Computed values

monoclinic ZrO2 [P2_1/c, monoclinic], C_O-Nb_Zr pair, charge -2, spin 1/2, on the O site with 4 Zr at a mean 2.21 Å, about C1 symmetry, nucleus: Zr with 7 O at 2.06 to 2.27 Å, 3.46 Å from the atom with the most spin by HSE06 hybrid DFT (remark: hardly checked against measurements for such a metal; the isotropic part lacks core polarization) => axial hyperfine parameter b of ⁹¹Zr (defined by A∥ = a + 2b) 0.25 MHz
HfZrO4 [Pc, monoclinic], N_O-Y_Zr pair, polar orthorhombic phase, Hf and Zr in alternate (001) planes, charge +3, spin 1/2, on the O site with 1 Hf and 2 Zr at a mean 2.11 Å, about C1 symmetry, nucleus: Zr with 7 O at 2.07 to 2.36 Å, 3.2 Å from the atom with the most spin by DD-PBE0 on HSE06 geometries (remark: the isotropic part lacks core polarization) => axial hyperfine parameter b of ⁹¹Zr (defined by A∥ = a + 2b) -3.00 MHz
zircon-type ZrSiO4, point defect Al_Si, charge 0, spin 1/2, about Cs symmetry, nucleus: Zr with 8 O at 2.10 to 2.36 Å, 2.36 Å from the atom with the most spin by PBEsol on HSE06 geometries (remark: a lower, rearranged state exists; the isotropic part lacks core polarization) => axial hyperfine parameter b of ⁹¹Zr (defined by A∥ = a + 2b) 0.30 MHz